## Cs$_5$CuBi$_2$ (space group R-3m, no. 166)
r²SCAN results
theoretical bandgap: 0.84 eV

## Zr$_2$W$_2$C$_3$ (space group R-3m, no. 166), Hf$_{\mathrm{W}}$ center, 1/8 substitution
N12 results
remark: doubtful: it includes the strain energy of another functional's geometry
substitution energy: -0.65 eV

## TaV$_3$Ga$_2$C$_2$ (space group P3m1, no. 156), (11-20) facet, t$_{film}$ = 7.4 Å
BLYP results
remark: doubtful: it includes the strain energy of another functional's geometry
E$_{surf}$: 2.12 J/m2

## Ta$_4$Nb$_3$ (space group R-3m, no. 166), Vac$_{\mathrm{Ta}}^{0}$ center (next to 4 Nb and 4 Ta), 28 atoms per supercell
AM05 results
average DOS within approximately ±0.4 eV of the Fermi level: 1.257 states/eV per atom

## V$_9$W$_4$ (space group R-3m, no. 166), Va$_{\mathrm{W}}^{0}$ center (15-fold site), 52-atom simulation cell, V-rich chemical potentials
PBEsol results
defect formation enthalpy ΔH$_f$: 4.84 eV

## ordered Ta$_{0.8}$Nb$_{0.2}$C (space group I4/m, no. 87), (001) facet, t$_{film}$ = 4.4 Å
r²SCAN+SOC results
remark: doubtful: it includes the strain energy of another functional's geometry
E$_{surf}$: 1.79 J/m2

## Y$_3$Rh$_2$NiIn$_3$ (space group P31m, no. 157), Sc$_{\mathrm{Y}}$ center, 1/9 substitution
BEEF-vdW results
remark: doubtful: it includes the strain energy of another functional's geometry
substitution energy: 0.31 eV

## LuAgTe2 (space group P-421m), (100) surface, 13.7 Å film
HISS results
theoretical bandgap: 1.79 eV